compound; space group; functional; remark; result
CsRbK2Cl4; No. 10; BEEF-vdW; without LO-TO splitting; top optical phonon 148 cm-1
LaPd4In2; No. 139; r2SCAN+SOC; -; volume 19 Å³/atom